DFT results

Within r²SCAN, an O atom (bonded to 3 In and 1 Zn; 3.59 Å from the defect) at an O vacancy holding one H (charge +1; as H on metal; the missing O was bonded to 1 In and 3 Zn; nearest metals Zn at 1.9 Å, Zn at 2.0 Å, In at 2.3 Å, Zn at 2.4 Å and Zn at 3.1 Å) in amorphous In-Zn mixed oxide with a molar In-to-Zn ratio of 1:3 (remark: not checked against measurements; a learned potential made the glass; without the cell's charged background, about 0.2 eV higher per unit of positive charge; with the core hole its sign may differ) is found to have an O 1s binding energy shift in the initial-state approximation, relative to the O mean in the pristine film of -0.17 eV and an O 1s BE shift (initial state only, same atom, defective minus pristine) of 0.19 eV.
the Σ13 (431)[-111] symmetric tilt grain boundary in rock-salt TiN was studied in r²SCAN, where its largest interstitial void radius, measured to the nearest nucleus equals 2.04 angstrom.
Within r2SCAN+rVV10, Ni adatom on a free-standing 1T-PtS2 monolayer with a nearest-neighbour S divacancy across the layer, one vacancy in the top and one in the bottom face (relaxed adsorption geometry) (remark: this method missed its lab check) is found to have a vertical distance from the sheet midplane of 1.34 angstrom.
the isolated neutral B–Pb diatomic system (positive sign corresponds to δ+ on Pb, lowest electronic state obtained) was studied in scalar-relativistic r2SCAN, where its dipole moment with the atoms 0.5 Å apart equals -1.08 D, its dipole moment with the atoms 0.6 Å apart equals -1.67 D, its dipole moment with the atoms 0.7 Å apart equals -0.74 D, its dipole moment with the atoms 0.8 Å apart equals -0.14 D, its dipole moment with the atoms 0.9 Å apart equals 0.42 D and its dipole moment with the atoms 1 Å apart equals 0.91 D.